Calculated properties

We ran optPBE-vdW on the neutral O vacancy (VO) in Cs₃SO₄F (P4̄3m) (vs. pure elements, 36 atoms/cell) (remark: doubtful: it includes the strain energy of another functional's geometry) and found that its E_form is 3.03 eV.
When GaCuV₂ (P2₁/m) is calculated with DFT (PBEsol), the electronic density of states near the Fermi level (within about 0.4 eV) is 0.685 states/eV per atom, the isotropic shear modulus μ (Hill approximation) is 62.33 GPa, the isotropic Young's modulus in the Voigt–Reuss–Hill (VRH) scheme is 165.8 GPa, the Poisson's ratio from the Hill-averaged bulk and shear moduli is 0.330, the longitudinal sound speed in the polycrystalline material is 5.712 km/s and the transverse wave speed c_T in a polycrystalline solid is 2.877 km/s.
We ran PET-OMat-S (machine-learned potential) on Rh₈MoTa (Cmmm) and found that its B_0 is 236 GPa.
We ran hybrid DFT (HSE06) on a W substitutional on Zr (WZr) in Ni₄ZrP₂ (P4₂/mnm) (1/4 substitution) and found that its ΔE_sub is 3.42 eV.
When a thin (001)-oriented layer of SnHfO₄ (thickness ≈ 10 Å, indices referred to the ordered cell, Se substituted for the outermost O) is calculated with HSEsol, the ionisation energy is 6.93 eV.
We ran hybrid DFT (HSE06) on neutral interstitial O (Oᵢ) in Cd₃S₂Se (Immm) (vs. pure elements, 30 atoms/cell) (remark: doubtful: it includes the strain energy of another functional's geometry) and found that its E_form is -0.67 eV.
We ran hybrid DFT (HSE06) on the (110) surface of Ti4IrAu (P4/mmm) (4.3 Å film) and found that its electronic density of states near the Fermi level (within about 0.2 eV) is 0.805 states/eV per atom.
We ran r2SCAN+SOC on Zn₂YbAs₂(112̄0) surface (P3̄m1) (6.2 Å thick layer) (remark: doubtful) and found that its workfunction is 3.61 eV.
When Al₃RuTa₂ (P6₃/mmc) is calculated with SevenNet-0 (machine-learned potential), the frequency of the lowest Γ-point optical mode (negative values denote imaginary frequencies) is -28.81 cm⁻¹.
We ran r2SCAN+D3(BJ)-ATM on Se substituting for As (next to 1 Ca, 3 Y and 2 Zr) in CaY2ZrAs4 (P2/m) (1 in 16) (remark: doubtful: it includes the strain energy of another functional's geometry) and found that its ΔE_sub is -1.12 eV.
When MgBa₂F₆ (P3̄m1) is calculated with LC-ωPBE, the computed maximum bandgap in the neighbourhood of the Fermi energy is 15.31 eV and the computed highest occupied to lowest unoccupied eigenvalue gap is 15.31 eV.
When Cd₄Rb₂Cs₂SbAs₃ (I4mm) is calculated with MACE-MPA-0 (machine-learned potential), the transverse wave speed c_T in a polycrystalline solid is 1.406 km/s and the elastic Debye temperature θ_D is 143.5 K.
We ran hybrid DFT (HSE06) on HgCd₂SSe₂(112̄0) surface (P3m1) (6.4 Å thick layer) and found that its CBM depth below vacuum is 4.02 eV.
When a neutral Pt vacancy in PtNiAgAl3 (P3m1) (24-atom cell) is calculated with r2SCAN+SOC, the electronic density of states near the Fermi level (within about 0.4 eV) is 0.347 states/eV per atom.
When a neutral W vacancy (site 2 of 3) in W3SnS7Se (P3m1) (36-atom cell) is calculated with hybrid DFT (HSE06), the electronic density of states near the Fermi level (within about 0.4 eV) is 0.034 states/eV per atom.
We ran HSE12s on PdCo₂La₆(112̄0) surface (P3̄1m) (10.4 Å thick layer) and found that its computed E_g is 0.00 eV.